Ir3Si [I4/mcm] by r2SCAN => elastic stiffness constant C11 467 GPa, elastic stiffness constant C12 229 GPa, elastic stiffness constant C13 239 GPa, elastic stiffness constant C33 549 GPa, elastic stiffness constant C66 161 GPa
C21H14N4 [P-1] by r²SCAN+rVV10 => E_f 0.2 eV/atom